Simulation summary

DFT-r2SCAN predicts that the Li$_{5}$ReN$_{4}$(101) surface (space group #59) has an E$_{surf}$ of 0.76 J/m2.

DFT-r2SCAN predicts that Y$_{15}$RuAu$_{16}$ (space group #225) has a K$_{0}$ of 89 GPa.

DFT-r2SCAN gives K$_{2}$ZnGeO$_{4}$ (space group #29) a K$_{0}$ of 62 GPa.

DFT-r2SCAN gives arsenolite (As$_{4}$O$_{6}$) (space group #227) a ΔE$_{f}$ of -1.26 eV/atom. As measured, it has a formation enthalpy of -1313.9 kJ/mol (octahedral, 298 K).

DFT-r2SCAN gives zincblende BeTe an optical dielectric constant calculated with r2SCAN of 6.89. As measured, BeTe (F-43m) has an electronic permittivity of 7 (zinc blende, 298 K, infrared reflection).

a search for hops corrected in HSE06 (with a learned potential, which alone relaxed some or all structures) predicts that LuScSiO$_{5}$ (space group #15) (ion: Cu, by: interstitial, directions: 1) has a HSE06 migration barrier of interstitial Cu along the lowest-energy path of 1.024 eV.

r²SCAN+rVV10 gives the Fe$_{3}$Al$_{2}$Ge(10$\bar{1}$0) surface (space group #164) (nonmagnetic calculation) an E$_{surf}$ of 2.91 J/m2.

DD-r²SCANH with spin-orbit coupling gives Hg2SnSiP4 (space group I-4) a minimum direct energy gap less the fundamental gap with the dielectric-dependent hybrid DD-r²SCANH of 0.00 eV.